{"formula": "Pt₈Zr", "sg": "I4/mmm, tetragonal", "xc": "EAM (force field)", "volume [Å³/atom]": 16.0}
{"formula": "TiNiAs", "sg": "Pnma", "case": "(001) surface, 10.6 Å film", "xc": "DFT-r2SCAN", "surface energy [J/m2]": 1.98}